With HISS, we obtain for V_O–S complex near the a-HfO2/a-In2O3 interface (2.4 Å from interface 1 on the amorphous In2O3 side) (remark: one site in one model; a lower structure may be missing; includes a wider rearrangement of the stack; its depth differs with its charge; not checked against measurements) an energy gain on capture of a free S atom (positive if bound), Fermi level at the a-In2O3 conduction band minimum of 2.70 eV.
With HSE, we obtain for a Si dangling bond with two Si back bonds and one O back bond near the Si(001)/HfO2 interface after S addition (interface 1 (HfO2 on the upper Si(001) face), 0.5 Å into the Si) (remark: one site in one model; the site was built around H, so may be tight; a lower structure may be missing; the passivant also bonds to other atoms; not checked against measurements) an E_b(S) at constant q = 0 (vs. free S atom, E_b > 0 means bound) of 3.82 eV, an E_b(S) at constant q = -1 (vs. free S atom, E_b > 0 means bound) of 4.68 eV, a dissociation energy to release a free S atom with the Fermi level at midgap of Si (positive if bound) of 4.22 eV and a BE relative to gas-phase atomic S (E_C − E_F = 0 in Si, positive = favorable binding) of 4.68 eV.